DFT results

HSE06 hybrid DFT gives B on N's site next to a vacancy of N in h-BN [P63/mmc] a complex binding energy (EF at midgap, positive = bound) of 1.44 eV and a complex binding energy (neutral pair from neutral constituents, positive = bound) of 2.02 eV. HSE06 hybrid DFT predicts that Sr on La's site next to Zr on La's site in hexagonal La2O3 [P-3m1] (remark: the host may rearrange around Sr_La–Zr_La(+1); the host may rearrange around Sr_La(+1)) has a complex binding energy (Fermi level at the host's own trapped hole's level, positive = bound) of 0.37 eV. PBE0 predicts that Sn on Hf's site next to Ti on Hf's site in monoclinic HfO2 [P21/c] has a complex binding energy (Sn_{Hf}^{0} + Ti_{Hf}^{+} ⇌ (Sn_{Hf}-Ti_{Hf})^{+}, positive = bound) of 0.08 eV, a complex binding energy (Sn_{Hf}^{0} + Ti_{Hf}^{0} ⇌ (Sn_{Hf}-Ti_{Hf})^{0}, positive = bound) of 0.04 eV, a complex binding energy (Sn_{Hf}^{0} + Ti_{Hf}^{-} ⇌ (Sn_{Hf}-Ti_{Hf})^{-}, positive = bound) of 0.05 eV and a complex binding energy (Sn_{Hf}^{2-} + Ti_{Hf}^{-} ⇌ (Sn_{Hf}-Ti_{Hf})^{3-}, positive = bound) of -0.15 eV. HSE06 hybrid DFT predicts that the In_{Ga}-N_{i} complex in wurtzite gallium nitride (remark: In_Ga–N_i(-1) is lower with its parts further apart) has a complex binding energy (EF at the CBM, positive = bound) of -0.28 eV. r2SCAN meta-GGA predicts that the Cu_{Ga}-Te_{As} complex in cubic gallium arsenide has a complex binding energy (Cu_{Ga}^{-} + Te_{As}^{+} ⇌ (Cu_{Ga}-Te_{As})^{0}, positive = bound) of 0.60 eV and a complex binding energy (Cu_{Ga}^{2-} + Te_{As}^{+} ⇌ (Cu_{Ga}-Te_{As})^{-}, positive = bound) of 0.84 eV. r2SCAN meta-GGA gives the Be_{Ga}-Sn_{Ga} complex in β-gallium oxide a complex binding energy (Be_{Ga}^{0} + Sn_{Ga}^{+} ⇌ (Be_{Ga}-Sn_{Ga})^{+}, positive = bound) of 0.14 eV and a complex binding energy (Be_{Ga}^{-} + Sn_{Ga}^{+} ⇌ (Be_{Ga}-Sn_{Ga})^{0}, positive = bound) of 0.51 eV. HSE06 hybrid DFT gives the Mg_{Cu}-Zn_{Cu} complex in cuprite (cuprous oxide) a complex binding energy (Mg_{Cu}^{+} + Zn_{Cu}^{+} ⇌ (Mg_{Cu}-Zn_{Cu})^{2+}, positive = bound) of -0.26 eV. PBE0 gives the Al_{Zn}-Na_{Zn} complex in zincite (zinc oxide) (remark: a level of Na_Zn may be missing) a complex binding energy (Al_{Zn}^{+} + Na_{Zn}^{-} ⇌ (Al_{Zn}-Na_{Zn})^{0}, positive = bound) of 0.60 eV. PBE0 gives the C_{O}-S_{O} complex in low quartz (silica) a complex binding energy (C_{O}^{+} + S_{O}^{0} ⇌ (C_{O}-S_{O})^{+}, positive = bound) of 2.57 eV and a complex binding energy (C_{O}^{0} + S_{O}^{0} ⇌ (C_{O}-S_{O})^{0}, positive = bound) of 0.67 eV. r2SCAN meta-GGA gives the In_{Sn}-Zn_{Sn} complex in tetragonal rutile tin dioxide a complex binding energy (In_{Sn}^{-} + Zn_{Sn}^{-} ⇌ (In_{Sn}-Zn_{Sn})^{2-}, positive = bound) of -0.23 eV and a complex binding energy (In_{Sn}^{-} + Zn_{Sn}^{2-} ⇌ (In_{Sn}-Zn_{Sn})^{3-}, positive = bound) of -0.74 eV. PBE0 predicts that Hf on Si's site next to O on N's site in beta-Si3N4 [P63/m] has a complex binding energy (Hf_{Si}^{0} + O_{N}^{+} ⇌ (Hf_{Si}-O_{N})^{+}, positive = bound) of 0.71 eV. HSE06 hybrid DFT predicts that the Ge_{In}-F_{i} complex in bixbyite indium oxide (remark: Ge_In–F_i can rearrange into a lower defect; F_i(+1) can rearrange into a lower defect; F_i can rearrange into a lower defect) has a complex binding energy (Fermi level at the host's own trapped hole's level, positive = bound) of 0.20 eV. r2SCAN meta-GGA gives the N_{P}-N_{P} complex in zinc-blende gallium phosphide a complex binding energy (N_{P}^{0} + N_{P}^{0} ⇌ (N_{P}-N_{P})^{0}, positive = bound) of -0.16 eV. HSE06 hybrid DFT gives Cl on O's site next to Y on Al's site in α-Al2O3 [R-3c] (remark: the host may rearrange around Cl_O–Y_Al(-1); the host may rearrange around Cl_O(-1)) a complex binding energy (Cl_{O}^{-} + Y_{Al}^{0} ⇌ (Cl_{O}-Y_{Al})^{-}, positive = bound) of 0.23 eV. HSE06 hybrid DFT gives the Al_{Si}-C_{N} complex in disilicon dinitride oxide (Si2N2O) [Cmc21] (remark: the host may rearrange around Al_Si–C_N(+2)) a complex binding energy (Al_{Si}^{+} + C_{N}^{+} ⇌ (Al_{Si}-C_{N})^{2+}, positive = bound) of 1.85 eV. r2SCAN meta-GGA gives a vanadium atom occupying a Si lattice site paired with a Si vacancy in 4H-silicon carbide (remark: V_Si–v_Si can rearrange into a lower defect; v_Si can rearrange into a lower defect) a complex binding energy (V_{Si}^{0} + Vac_{Si}^{-} ⇌ (V_{Si}-Vac_{Si})^{-}, positive = bound) of 0.94 eV, a complex binding energy (V_{Si}^{-} + Vac_{Si}^{-} ⇌ (V_{Si}-Vac_{Si})^{2-}, positive = bound) of 0.76 eV and a complex binding energy (V_{Si}^{-} + Vac_{Si}^{2-} ⇌ (V_{Si}-Vac_{Si})^{3-}, positive = bound) of 0.41 eV.